Simulation summary

α-cristobalite SiO₂ cut along the (101) plane and hydroxylated to 4.9 Q³ Si–OH groups per nm², etch step (*O)2SiCl2 + HCl(g) → (*O)SiCl3 + *OH (HCl breaking the Si-O back bond; once the site has reacted with 1 HCl), 1.63 nm² cell
functional: HSE06-D3(BJ)//r²SCAN+rVV10
computed electronic gap of the starting thin slab model, counting surface states: 7.56 eV
HOMO level of the slab before the etch step (E_vac = 0): -8.98 eV
lowest unoccupied orbital energy of the initial slab on the absolute vacuum scale: -1.42 eV
computed electronic band gap of the thin slab in the transition structure, with surface states included: 6.18 eV
computed bandgap of the thin slab with surface states in the adsorbed-product configuration: 7.53 eV